DFT results

low-density amorphous structure of InGaZnO4 at 5.53 grams per cubic centimetre, In atom (bonded to 4 O; to 5 O without the defect; 2.79 Å from the defect) at an O vacancy holding two H (charge 0; as two H on metals; the missing O was bonded to 3 In and 1 Ga; nearest metals Ga at 1.9 Å, In at 2.3 Å, In at 2.4 Å, In at 2.8 Å and In at 3.6 Å) | LAK on r²SCAN geometries (remark: such values missed their lab check, which had only other elements; a learned potential made the glass; includes a lasting rearrangement of the glass) | ¹¹⁵In quadrupolar coupling constant C_Q -215 MHz
amorphous InGaZnO_x (In/Ga/Zn molar ratio 10/1/1), In atom (bonded to 6 O at 2.13 to 2.28 Å), defect-free, quenched sample 3 | r²SCAN (remark: such values missed their lab check, which had only other elements; a learned potential made the glass) | ¹¹⁵In quadrupolar coupling constant C_Q 83 MHz | EFG asymmetry parameter η 0.41
amorphous InGaZnO_x (In/Ga/Zn molar ratio 5/1/3), In atom (neighbours O at 1.99, 2.09, 2.15, 2.17 and 2.23 Å; nearest metal Zn at 2.93 Å; 2.33 Å from the defect) at an O vacancy (charge +2; the missing O was bonded to 3 In and 1 Zn; nearest metals In at 2.3 Å, In at 2.3 Å, Zn at 2.6 Å, In at 2.6 Å and In at 3.7 Å) | r²SCAN (remark: such values missed their lab check, which had only other elements; a learned potential made the glass; the sign means little, as η is near 1) | ¹¹⁵In quadrupolar coupling constant C_Q -271 MHz | EFG asymmetry parameter η 0.92
amorphous InGaZnO_x (In/Ga/Zn molar ratio 2/1/1), In atom (bonded to 6 O; 3.03 Å from the defect) at interstitial H (charge -1; as a hydroxyl; nearest metals Zn at 2.5 Å, Ga at 2.8 Å, In at 2.8 Å, In at 3.0 Å and In at 3.0 Å) | r²SCAN (remark: such values missed their lab check, which had only other elements; a learned potential made the glass; it may ionize in a larger cell; metals trap two of the electrons, and in HSE06 such forms are almost never as stable as charge +1) | ¹¹⁵In quadrupolar coupling constant C_Q 180 MHz | EFG asymmetry parameter η 0.62
amorphous In-Ga-Zn oxide (In:Ga:Zn = 3:1:1), In atom (bonded to 5 O; 3.68 Å from the defect) at an O vacancy (charge 0; the missing O was bonded to 2 In and 2 Zn; nearest metals In at 1.8 Å, Zn at 2.0 Å, Zn at 2.1 Å, In at 2.4 Å and Zn at 3.2 Å) | r²SCAN (remark: such values missed their lab check, which had only other elements; a learned potential made the glass) | ¹¹⁵In quadrupolar coupling constant C_Q 157 MHz | EFG asymmetry parameter η 0.37
amorphous In-Zn oxide (In:Zn = 5:1), In atom (neighbours O at 2.10, 2.16, 2.18, 2.25 and 2.61 Å; H at 1.91 Å; nearest metal In at 3.11 Å; 1.91 Å from the defect) at an O vacancy holding one H (charge +1; as H on metal; the missing O was bonded to 3 In; nearest metals In at 2.1 Å, In at 2.3 Å, In at 2.5 Å, In at 3.1 Å and In at 3.2 Å) | r²SCAN (remark: such values missed their lab check, which had only other elements; a learned potential made the glass) | ¹¹⁵In quadrupolar coupling constant C_Q -197 MHz | EFG asymmetry parameter η 0.29
non-crystalline In-Ga oxide of metal composition In:Ga = 3:1, In atom (bonded to 5 O; to 6 O without the defect; 2.97 Å from the defect) at an O vacancy (charge +2; the missing O was bonded to 4 In; nearest metals In at 2.0 Å, In at 2.2 Å, In at 2.3 Å, In at 3.0 Å and Ga at 3.2 Å) | r²SCAN (remark: such values missed their lab check, which had only other elements; a learned potential made the glass) | ¹¹⁵In quadrupolar coupling constant C_Q 324 MHz | EFG asymmetry parameter η 0.84
amorphous InGaZnO_x (In/Ga/Zn molar ratio 2/1/2), In atom (bonded to 5 O at 2.04 to 2.26 Å), defect-free, quenched sample 3 | r²SCAN (remark: such values missed their lab check, which had only other elements; a learned potential made the glass) | ¹¹⁵In quadrupolar coupling constant C_Q 301 MHz | EFG asymmetry parameter η 0.73
amorphous In-Ga-Zn oxide (In:Ga:Zn = 4:1:1), In atom (bonded to 6 O; 3.92 Å from the defect) at an O vacancy (charge 0; the missing O was bonded to 4 In; nearest metals In at 1.6 Å, In at 2.0 Å, In at 2.2 Å, In at 2.6 Å and Ga at 3.7 Å) | LAK on r²SCAN geometries (remark: such values missed their lab check, which had only other elements; a learned potential made the glass; it may ionize in a larger cell) | ¹¹⁵In quadrupolar coupling constant C_Q 261 MHz
amorphous In-Ga-Zn oxide (In:Ga:Zn = 1:2:1), In atom (neighbours O at 2.07, 2.09, 2.14, 2.18 and 2.28 Å; nearest metal Ga at 2.88 Å; 2.44 Å from the defect) at interstitial H (charge +1; as a hydroxyl; nearest metals Zn at 2.4 Å, Ga at 2.4 Å, In at 2.4 Å, Ga at 2.8 Å and In at 2.8 Å) | HSE06 on r²SCAN geometries (remark: such values missed their lab check, which had only other elements; a learned potential made the glass) | ¹¹⁵In quadrupolar coupling constant C_Q 325 MHz | EFG asymmetry parameter η 0.85
amorphous In-Zn oxide (In:Zn = 1:1), In atom (bonded to 6 O; 2.66 Å from the defect) at interstitial H (charge -1; as a hydroxyl; nearest metals Zn at 2.0 Å, In at 2.4 Å, In at 2.7 Å, In at 2.7 Å and In at 3.0 Å) | r²SCAN (remark: such values missed their lab check, which had only other elements; a learned potential made the glass; metals trap two of the electrons, and in HSE06 such forms are almost never as stable as charge +1) | ¹¹⁵In quadrupolar coupling constant C_Q -187 MHz | EFG asymmetry parameter η 0.76
amorphous In2O3, In atom (bonded to 5 O and 1 H; to 6 O without the defect; 2.29 Å from the defect) at an O vacancy holding two H (charge 0; as two H on metals; the missing O was bonded to 4 In; nearest metals In at 2.0 Å, In at 2.2 Å, In at 2.3 Å, In at 2.6 Å and In at 3.7 Å) | r²SCAN (remark: such values missed their lab check, which had only other elements; a learned potential made the glass) | ¹¹⁵In quadrupolar coupling constant C_Q 265 MHz | EFG asymmetry parameter η 0.37